First-principles data

r2SCAN predicts that LuCaPO (space group R-3m) has a hole effective mass (harmonic mean over directions) of 2.010 m_0.
LAK predicts that K2RbH2F (space group I4/mmm, No. 139) has a hole effective mass (harmonic mean over directions) of 1.476 m_0.
AM05 predicts that Zn2SrRbKSe4 (space group Cm, No. 8) has a hole effective mass (harmonic mean over directions) of 0.769 m_0.
r2SCAN gives Pb3Zn2BaS6 (space group C2/m, No. 12) a hole effective mass (harmonic mean over directions) of 0.576 m_0.
rVV10 gives SnSrS2 (space group Pmc2_1, No. 26) a hole effective mass (harmonic mean over directions) of 0.105 m_0, a GH of 22.56 GPa, a VRH-averaged elastic modulus E of 57.60 GPa, a highest Γ-point phonon frequency of the simulation cell of 242.9 cm⁻¹, a VRH Poisson's ratio of 0.277 and a speed of sound (longitudinal, polycrystalline) of 4.198 km s⁻¹.
r2SCAN predicts that MgZnSe2 (space group P3m1) has a hole effective mass (harmonic mean over directions) of 0.425 m_0 and an energy relative to the P-4m2 phase of 2.48 meV per atom.
r2SCAN predicts that TlKH2Cl4 (space group I422, No. 97) has a hole effective mass (harmonic mean over directions) of 0.734 m_0.
PBEsol+D3 gives ordered Cd0.2Zn0.8Te (space group R3m, No. 160) a hole effective mass (harmonic mean over directions) of 0.260 m_0.
LDA gives ordered Cs0.75Rb1.25Te (space group Pm, No. 6) a hole effective mass (harmonic mean over directions) of 1.038 m_0 and a ΔH_mix relative to Cs2Te (Pnma) and Rb2Te (Pnma) of 13.05 meV per atom.
AK13 gives ordered AlP0.25As0.75 (space group I-42m, No. 121) a hole effective mass (harmonic mean over directions) of 0.372 m_0.
MS-PBEl gives K2TlAsBr6 (space group R3) a hole effective mass (harmonic mean over directions) of 0.346 m_0.
r2SCAN predicts that Li2LaInTe4 (space group P2/m) has a hole effective mass (harmonic mean over directions) of 0.503 m_0.